Calculated properties

Formula & Case & Method & Remark & Result \\
\hline
gaseous AgCp & name: (cyclopentadienyl)silver & binary-encounter-Bethe (BEB) theory on Hartree-Fock orbitals with an ωB97M-V threshold & not checked against measurements; Hartree-Fock's electronic state may differ from DFT's & total EI cross section (8 eV) 0.335 Å²; total EI cross section (10 eV) 1.49 Å²; total EI cross section (12 eV) 2.49 Å²; total EI cross section (15 eV) 4.17 Å²; total EI cross section (20 eV) 7.59 Å²; total EI cross section (30 eV) 12.4 Å² \\
unsupported (110) nanosheet comprising 8 cationic layers of orthorhombic Pca21-ZrO$_2$ & unpassivated film, in-plane lattice biaxially strained by -3%, c is the polar axis & one-shot HSE06 on r2SCAN+rVV10 orbitals and geometries & not checked against measurements; it may have no barrier to the lower form; only metastable; the k-mesh can miss a band edge & electron affinity (E$_{vac}$ − bulk E$_C$), higher-E$_{vac}$ face 2.02 eV; electron affinity (EA) based on the bulk conduction band edge, on the side where the vacuum level is lower 1.16 eV \\
aqueous-phase [Pt(OH)$_4$(H$_2$O)$_2$] & octahedral, S = 0 & ωB97M-V/SMD//B3LYP-D4 with no outer waters & - & net atomic charge of platinum from intrinsic atomic orbitals 1.73 e; mean IAO partial charge on the H₂O ligands 0.20 e; IAO group charge averaged over the hydroxide ligands -0.53 e; IAO charge on the most positive H 0.446 e \\
rhombohedral phosphorus & r²SCAN geometry & PBEsol + Boltzmann transport with a constant relaxation time & the same calculation in r2SCAN missed its lab check on Hall coefficients for a constant mean free path; without dispersion, so weakly bound layers or chains may lie too far apart; the mean Hall coefficient's sign depends on the scattering that is assumed & 295 K ordinary Hall coeff. (low field, B along a, − for electrons, + for holes) 15.0 ×10⁻¹⁰ m³/C; initial slope dρ_H/dB of the ordinary Hall resistivity at 295 K for B ∥ c (negative if electron-like) 2.37 ×10⁻¹⁰ m³/C; orientationally averaged weak-field ordinary Hall coefficient at 295 K 10.8 ×10⁻¹⁰ m³/C \\
am-InGaZnO$_4$ & Ga atom (bonded to 4 O; 3.80 Å from the defect) at interstitial H (charge -1; as H on metal; nearest metals Ga at 1.8 Å, In at 2.0 Å, Zn at 2.3 Å, Ga at 2.9 Å and In at 3.2 Å) & r²SCAN & not checked against measurements; a learned potential made the glass; usually not the lowest form at this charge; includes a lasting rearrangement of the glass; without the cell's charged background, about 0.2 eV higher per unit of positive charge; with the core hole its sign may differ & Ga 1s binding energy shift without final-state effects, relative to the Ga average in the defect-free film -0.01 eV; initial-state contribution to the Ga 1s binding energy shift, referenced to the same atom with no defect present 0.10 eV \\
Mo((CH3)3CN)2Cl adsorbed on Mo(110) & - & rev-vdW-DF2 & some starts fell apart, so it may be short-lived & shortest molybdenum-molybdenum bond from adsorbate to surface 2.54 Å; shortest adsorbate-to-substrate N–Mo bond distance 2.02 Å; shortest adsorbate-to-substrate Cl–Mo bond distance 2.61 Å; longest C-C bond length in the adsorbate 1.54 Å; largest Mo-N bond length inside the adsorbate 2.10 Å; largest C-N bond length inside the adsorbate 1.50 Å \\
N–Cd pair (neutral atoms, isolated) & lowest state found, referenced to the free atoms & scalar-relativistic CCSD(T) & not checked against measurements & energy relative to the separated atoms at R = 0.15 Å 11003.5 eV; energy relative to the separated atoms at R = 0.2 Å 6433.9 eV; energy relative to the separated atoms at R = 0.25 Å 4009.5 eV; energy relative to the separated atoms at R = 0.3 Å 2620.4 eV; energy relative to the separated atoms at R = 0.35 Å 1795.9 eV; energy relative to the separated atoms at R = 0.4 Å 1284.3 eV \\
gas-phase dissociation Sn(dmamp) → Sn + dmamp & dmamp: 1-dimethylamino-2-methyl-2-propoxo & PBE0-D3(BJ)//ωB97X-D3(BJ) & not checked against measurements; an atom's spin-orbit lowering may be too small & bond dissociation energy D_0 3.58 eV \\
substitutional Cl at the O site in a-InGaZnO with In:Ga:Zn = 2:3:1 & on a threefold-coordinated O site with Ga (1.85, 2.02 Å) and In (2.09 Å) neighbors in the pristine host & HSE06 (relaxed in HSE06) & a learned potential made the glass; not checked against measurements; one site in one model & V_O filling energy per ½Cl$_2$ (charge 0 vacant, +1 occupied, ε$_F$ at the CBM, negative if energy is released) -1.46 eV; V_O filling energy per ½Cl$_2$ (charge +2 vacant, +1 occupied, ε$_F$ at the CBM, negative if energy is released) -1.21 eV \\
third transition state in the aqueous cleavage of the Ge-Si bond of Ge(OSiH3)(SiH3)2-SiH3 (a cluster model of SiGe under its native oxide) by F⁻ & 3 further explicit waters, etchant at 1 mol/L, associative path; at this point: H transfer & B3LYP-D4/C-PCM & - & internuclear distance of the scissile Ge–Si bond to the leaving group 4.145 Å; imaginary frequency (absolute value) 994 1/cm \\
Σ5 (310)[001] STGB self-diffusion in fcc Ir & - & r²SCAN & this method missed its lab check & E$_f$(V_Ir) 1.31 eV; self-interstitial formation energy in Ir 1.69 eV \\
gaseous Rh(Me-amd) & name: (N,N'-dimethylacetamidinato)rhodium & ωB97X-D3(BJ) & a ground state's spin is unsure & Hirshfeld charge on Rh 0.15 e; Hirshfeld charge on the N,N'-dimethylacetamidinato ligand -0.15 e \\